First-principles data

With DFT (PBE), we obtain for RuCoSi4 (R-3m) a density of states N(E) averaged over approximately EF ± 0.2 eV of 0.357 states/eV per atom.